Al3V in I4/mmm, randomly distributed V vacancies, D0₂₂-type, defect concentration 25% on the vanadium sublattice, 6.2 per 100 sites overall | DFT (PBEsol) | typical nearest-neighbor distance d(V–V): 3.73 angstrom | typical separation of V from its nearest Al neighbour: 2.64 angstrom | typical nearest-neighbor distance d(Al–Al): 2.63 angstrom